Computed values

- InGaZnO4 in the amorphous phase, O atom (bonded to 3 Ga; 3.17 Å from the defect) at interstitial H (charge -1; as H on metal; nearest metals Zn at 1.7 Å, In at 1.9 Å, Zn at 2.7 Å, In at 2.9 Å and Ga at 3.3 Å): HSE06 on r2SCAN geometries (remark: such values missed their lab check; a learned potential made the glass; usually not the lowest form at this charge; includes a lasting rearrangement of the glass) quadrupole coupling C_Q of ¹⁷O 5.05 MHz
- low-density SiO2 glass, one CO molecule, most favorable site in one cell, center to nearest glass atom 3.28 Å before insertion, shortest contact after insertion 3.23 Å for C–O: rev-vdW-DF2 on r2SCAN+rVV10 geometries (remark: not checked against measurements; the glass is a bond-switching model) solution energy (from the free gas, negative if bound) -0.28 eV